Computed values

According to HSE06, Bi2TiO5 (Cmc21) (remark: without LO-TO splitting) has a highest-frequency Γ mode without LO–TO splitting of 906 cm^-1. According to PBE0, InAsO3 (Pnma) (remark: without LO-TO splitting) has a highest-frequency Γ mode without LO–TO splitting of 727 cm^-1. At the PBE0 level, δ-SrSiO3 (remark: without LO-TO splitting) shows a highest-frequency Γ mode without LO–TO splitting of 1040 cm^-1. At the r²SCAN+rVV10 level, Ca3ZnTe4 (P-43m) (remark: without LO-TO splitting) shows a highest-frequency Γ mode without LO–TO splitting of 206 cm^-1.